| Crystal | Symmetry | Theory | Remark | Mean atomic volume [Å³ per atom] |
|---|---|---|---|---|
| ZrS3 | P21/m | GFN1-xTB (tight binding) | doubtful: it relaxed to a cell whose proportions differ from the given one's by over 8% | 18.9 |
| NaCuGaBO4 | I-4 | MS1 | - | 10.1 |